Computed values

GGA-PBEsol predicts that a neutral Ac interstitial in AcHgO6I in P312 (27-atom cell, from the pure elements) has a defect formation enthalpy ΔHf of -3.31 eV.
r²SCAN predicts that a Ga substitutional on In (site 3 of 5) in monoclinic Au4In5Sn3 in #8 (1 of 15 replaced) has a length of lattice vector a of 8.070 Å, a lattice constant b of 4.669 Å, a c of 15.55 Å, a mean dopant-site bond length (CN = 4) of 2.758 Å and a relative change in volume per atom of -0.811 %.